Formula & System & Functional & Remark & Result \\
\hline
2H-WS2 (P63/mmc) with V on 3.12% of the W sites (5.7×10²⁰ cm⁻³) & bulk layered crystal, periodic array of neutral dopants, at the undoped r2SCAN+rVV10 lattice, no spin-orbit coupling & TASK on r2SCAN+rVV10 geometries & not checked against measurements & Fermi level below the valence band edge (undoped host with as many holes in rigid bands) 0.371 eV; density of states at the Fermi level (undoped host with as many holes in rigid bands) 2.5e+21 per eV per cm³ \\
C-doped AlSb (F-43m, 6.25% of Sb sites substituted, 1.1×10²¹ cm⁻³) & periodic array of neutral dopants, at the undoped r2SCAN+rVV10 lattice, no spin-orbit coupling & DFT-r2SCAN & not checked against measurements & Fermi level below the valence band edge (undoped host with as many holes in rigid bands) 0.272 eV; density of states at the Fermi level (undoped host with as many holes in rigid bands) 6.2e+21 per eV per cm³ \\
SiGe (space group F-43m) doped with 7.3×10²⁰ cm⁻³ Zn occupying 3.12% of the Ge sublattice & ordered alloy, periodic array of neutral dopants, at the undoped r2SCAN lattice, no spin-orbit coupling & TASK on r2SCAN geometries & not checked against measurements & Fermi level below the valence band edge (undoped host with as many holes in rigid bands) 0.501 eV; density of states at the Fermi level (undoped host with as many holes in rigid bands) 5e+21 per eV per cm³ \\
GaSb (F-43m) with Zn on 6.25% of the Ga sites (1.1×10²¹ cm⁻³) & periodic array of neutral dopants, at the undoped r2SCAN+rVV10 lattice, no spin-orbit coupling & HSE06 on r2SCAN geometries & not checked against measurements & Fermi level below the valence band edge (undoped host with as many holes in rigid bands) 0.386 eV; density of states at the Fermi level (undoped host with as many holes in rigid bands) 4.7e+21 per eV per cm³ \\
ZnSe (space group F-43m) doped with 6.9×10²⁰ cm⁻³ As occupying 3.12% of the Se sublattice & periodic array of neutral dopants, at the undoped r2SCAN lattice, no spin-orbit coupling & TASK on r2SCAN geometries & not checked against measurements & Fermi level below the valence band edge 0.103 eV; Fermi level below the conduction band edge 2.778 eV \\
CdTe (space group F-43m) doped with 9.0×10²⁰ cm⁻³ Cu occupying 6.25% of the Cd sublattice & periodic array of neutral dopants, at the undoped r2SCAN+rVV10 lattice, no spin-orbit coupling & DFT-r2SCAN & not checked against measurements & Fermi level below the valence band edge (undoped host with as many holes in rigid bands) 0.198 eV; density of states at the Fermi level (undoped host with as many holes in rigid bands) 7.1e+21 per eV per cm³ \\
InAs (space group F-43m) doped with 5.6×10²⁰ cm⁻³ Ca occupying 3.12% of the In sublattice & periodic array of neutral dopants, at the undoped r2SCAN+rVV10 lattice, no spin-orbit coupling & HSE06 on r2SCAN geometries & not checked against measurements & Fermi level below the valence band edge (undoped host with as many holes in jellium) 0.193 eV \\
InP (space group F-43m) doped with 6.1×10²⁰ cm⁻³ Ca occupying 3.12% of the In sublattice & periodic array of neutral dopants, at the undoped r2SCAN+rVV10 lattice, no spin-orbit coupling & DFT-r2SCAN & not checked against measurements & Fermi level below the valence band edge (undoped host with as many holes in rigid bands) 0.175 eV; density of states at the Fermi level (undoped host with as many holes in rigid bands) 5.3e+21 per eV per cm³ \\
cubic BN (F-43m) doped with Be on 6.25% of the B sites (5.3×10²¹ cm⁻³) & periodic array of neutral dopants, at the undoped r2SCAN lattice, no spin-orbit coupling & HSE06 on r2SCAN geometries & not checked against measurements; the Fermi level is uncertain & Fermi level below the valence band edge 0.495 eV; Fermi level below the conduction band edge 6.131 eV \\
AlP (space group F-43m) doped with 7.6×10²⁰ cm⁻³ Cd occupying 3.12% of the Al sublattice & periodic array of neutral dopants, at the undoped r2SCAN lattice, no spin-orbit coupling & HSE06 on r2SCAN geometries & not checked against measurements & Fermi level below the valence band edge 0.109 eV; Fermi level below the conduction band edge 2.268 eV \\
Si3Ge (P-4m2) with Tl on 2.08% of the Si sites (7.5×10²⁰ cm⁻³) & ordered alloy, periodic array of neutral dopants, site beside 2 Si and 2 Ge, at the undoped r2SCAN lattice, site symmetry mm2, no spin-orbit coupling & LAK on r2SCAN geometries & not checked against measurements; another form is close in energy, and other methods may prefer it; the band is ill-defined at some k-points & Fermi level below the valence band edge 0.196 eV; Fermi level below the conduction band edge 0.953 eV \\
Sn-doped GaAs (F-43m, 6.25% of As sites substituted, 1.4×10²¹ cm⁻³) & periodic array of neutral dopants, at the undoped r2SCAN lattice, no spin-orbit coupling & LAK on r2SCAN geometries & not checked against measurements & Fermi level below the valence band edge (undoped host with as many holes in jellium) 0.340 eV \\
GaAlAs$_2$ (P-4m2) doped with silicon to 3.4×10²⁰ cm⁻³ (1.56% of the arsenic sites) & ordered alloy, periodic array of neutral dopants, at the undoped r2SCAN lattice, no spin-orbit coupling & DFT-r2SCAN & not checked against measurements & Fermi level below the valence band edge (undoped host with as many holes in jellium) 0.121 eV \\
SiGe (space group F-43m) doped with 3.7×10²⁰ cm⁻³ Zn occupying 1.56% of the Si sublattice & ordered alloy, periodic array of neutral dopants, at the undoped r2SCAN lattice, no spin-orbit coupling & LAK on r2SCAN geometries & not checked against measurements & Fermi level below the valence band edge (undoped host with as many holes in rigid bands) 0.289 eV; density of states at the Fermi level (undoped host with as many holes in rigid bands) 4.1e+21 per eV per cm³ \\
cubic BN (F-43m) with Mg on 6.25% of the B sites (5.3×10²¹ cm⁻³) & periodic array of neutral dopants, at the undoped r2SCAN lattice, no spin-orbit coupling & TASK on r2SCAN geometries & not checked against measurements & Fermi level below the valence band edge (undoped host with as many holes in rigid bands) 0.521 eV; density of states at the Fermi level (undoped host with as many holes in rigid bands) 1.6e+22 per eV per cm³ \\
HfS2 (P-3m1) with N on 1.04% of the S sites (3.1×10²⁰ cm⁻³) & bulk layered crystal, periodic array of neutral dopants, at the undoped r2SCAN+rVV10 lattice, no spin-orbit coupling & TASK on r2SCAN+rVV10 geometries & not checked against measurements & Fermi level below the valence band edge (undoped host with as many holes in rigid bands) 0.055 eV; density of states at the Fermi level (undoped host with as many holes in rigid bands) 5.2e+21 per eV per cm³ \\
CdTe (space group F-43m) doped with 9.0×10²⁰ cm⁻³ As occupying 6.25% of the Te sublattice & periodic array of neutral dopants, at the undoped r2SCAN+rVV10 lattice, no spin-orbit coupling & HSE06 on r2SCAN geometries & not checked against measurements & Fermi level below the valence band edge 0.185 eV; Fermi level below the conduction band edge 1.604 eV \\
InAlP$_2$ (P-4m2) doped with zinc to 6.8×10²⁰ cm⁻³ (6.25% of the aluminum sites) & ordered alloy, periodic array of neutral dopants, at the undoped r2SCAN lattice, no spin-orbit coupling & TASK on r2SCAN geometries & not checked against measurements & Fermi level below the valence band edge (undoped host with as many holes in rigid bands) 0.220 eV; density of states at the Fermi level (undoped host with as many holes in rigid bands) 6.5e+21 per eV per cm³ \\
ZnTe (space group F-43m) doped with 5.6×10²⁰ cm⁻³ Na occupying 3.12% of the Zn sublattice & periodic array of neutral dopants, at the undoped r2SCAN+rVV10 lattice, no spin-orbit coupling & DFT-r2SCAN & not checked against measurements & Fermi level below the valence band edge 0.143 eV; Fermi level below the conduction band edge 1.997 eV \\
boron-doped diamond (Fd-3m, 3.12% of C sites substituted, 5.5×10²¹ cm⁻³) & periodic array of neutral dopants, at the undoped r2SCAN lattice, no spin-orbit coupling & DFT-r2SCAN & not checked against measurements; the Fermi level is uncertain & Fermi level below the valence band edge 0.756 eV; Fermi level below the conduction band edge 4.950 eV \\
hexagonal MoSe$_2$ (2H, P63/mmc) with 6.25% Sb occupancy of the Se site (2.0×10²¹ Sb atoms/cm³) & bulk layered crystal, periodic array of neutral dopants, at the undoped r2SCAN+rVV10 lattice, no spin-orbit coupling & r2SCAN on r2SCAN+rVV10 geometries & not checked against measurements & Fermi level below the valence band edge (undoped host with as many holes in rigid bands) 0.466 eV; density of states at the Fermi level (undoped host with as many holes in rigid bands) 1.3e+22 per eV per cm³ \\
Be-doped Ge (Fd-3m, 3.12 at.% substitutional Be, 1.4×10²¹ cm⁻³) & periodic array of neutral dopants, at the undoped r2SCAN lattice, no spin-orbit coupling, conduction band edge taken at L & HSE06 on r2SCAN geometries & not checked against measurements & Fermi level below the valence band edge (undoped host with as many holes in jellium) 0.741 eV \\
AlAs (space group F-43m) doped with 3.4×10²⁰ cm⁻³ Mg occupying 1.56% of the Al sublattice & periodic array of neutral dopants, at the undoped r2SCAN lattice, no spin-orbit coupling & LAK on r2SCAN geometries & not checked against measurements & Fermi level below the valence band edge (undoped host with as many holes in jellium) 0.092 eV \\
Mg-doped BAs (F-43m, 3.12% of B sites substituted, 1.1×10²¹ cm⁻³) & periodic array of neutral dopants, at the undoped r2SCAN lattice, no spin-orbit coupling & TASK on r2SCAN geometries & not checked against measurements & Fermi level below the valence band edge (undoped host with as many holes in jellium) 0.440 eV \\